formula	space group	system	functional	energy relative to the unstrained structure [meV/atom]	average in-plane stress (tensile positive) [GPa]
ZnCd$_3$S$_4$	#6	under biaxial strain of +0.5% in the (001) plane	PET-MAD-S 1.6 (machine-learned potential)	0.388	0.519
TiZrSe$_4$	#119	+4.5% biaxial strain in (001), no Poisson relaxation	DFT-LDA	53.86	7.596
ZrHfSi$_2$O$_8$	#119	under biaxial strain of -1.5% in the (001) plane	DFT-LDA	6.603	-6.847
HfZrC2	R-3m	+1% biaxial strain in the (0001) plane	PET-MAD-S 1.6 (machine-learned potential)	3.631	4.486